crystal & case & method & remark & result \\
\hline
hydroxylated anatase TiO$_2$ (001) (4.7 terminal OH nm⁻²) loaded with 6.2 HCl nm⁻² & 1.28 nm² cell & r2SCAN+rVV10 & - & highest occupied state of the slab relative to the vacuum level -7.69 eV; vacuum-aligned CBM energy of the slab -5.39 eV \\
amorphous SiO$_2$ with 4.1 OH/nm² & full inhibitor layer of pyrrole (bound by pyrrole + OH* → C4H4N* + H2O), 1.45 nm² cell, 2.8 molecules per nm² & r2SCAN+rVV10 & one patch of a glass that a learned potential made; the full layer is unfavourable at 200 °C and 100 Pa; the slab has a lower form; this layer may not form & slab HOMO energy vs. vacuum -5.27 eV; slab CBM position on the absolute (vacuum) energy scale -1.83 eV \\
Si(110):H (1 H per top Si) & etch step (*Si)(*SiH)2Si(OH) + H2O(g) → (*Si)(*SiH)Si(OH)2 + *SiH2 (H2O breaking the Si-Si chain bond), 1.25 nm² cell & r2SCAN+rVV10 & its k-points omit Γ, so the gap may be too wide & E$_{HOMO}$ (slab, before reaction, vs. vacuum) -5.38 eV; lowest unoccupied level of the slab relative to the vacuum level before reaction -3.31 eV \\
β-Si3N4(0001) with 6.0 NH2 and 6.0 NH per nm² & etch step (*N)2GeF2 + HCl(g) → (*N)GeClF2 + *NH (HCl breaking the Ge-N back bond; once the site has reacted with 1 HF; Ge in place of the reacting Si atom; the site also has a dative bond to *NH2), 1.50 nm² cell & r2SCAN+rVV10 & - & E$_{HOMO}$ (slab, before reaction, vs. vacuum) -4.73 eV; lowest unoccupied level of the slab relative to the vacuum level before reaction -0.80 eV \\
amorphous HfO2 with 6.7 OH per nm² & inhibitor layer of ethanethiol (bound by EtSH + OH* → C2H5S* + H2O), 1.19 nm² cell, 0.8 molecules per nm² & r2SCAN+rVV10 & one patch of a glass that a learned potential made & slab HOMO energy vs. vacuum -5.84 eV; slab CBM position on the absolute (vacuum) energy scale -1.52 eV \\
amorphous Al$_2$O$_3$ with 7.2 OH/nm² & inhibitor layer of (dimethylamino)trimethylsilane (bound by SiMe3(NMe2) + H* → SiC3H9* + C2H7N), 1.11 nm² cell, 0.9 molecules per nm² & r2SCAN+rVV10 & one patch of a glass that a learned potential made; the slab has a lower form & slab HOMO energy vs. vacuum -6.45 eV; slab CBM position on the absolute (vacuum) energy scale -2.20 eV \\
Si$_{0.5}$Ge$_{0.5}$(100)-(2×1):H (one H per dimer atom) & etch step (*Ge)2(*SiH)GeH + NF2(g) → (*Ge)2(*SiH)Ge• + NHF2(g) (NF2• taking H), 1.22 nm² cell & r2SCAN+rVV10 & its k-points omit Γ, so the gap may be too wide; one random arrangement of the alloy & E$_{HOMO}$ (slab, before reaction, vs. vacuum) -5.06 eV; lowest unoccupied level of the slab relative to the vacuum level before reaction -3.38 eV; highest occupied orbital energy ε$_{HOMO}$ of the slab relative to E$_{vac}$ (post-step, any volatile product removed) -4.98 eV \\
S-substituted wurtzite ZnO(10$\bar{1}$0) (3.0 O per nm² replaced, starting from the bare surface) & 1.34 nm² cell & HSE06//r2SCAN+rVV10 & - & highest occupied state of the slab relative to the vacuum level -6.63 eV; vacuum-aligned CBM energy of the slab -4.55 eV \\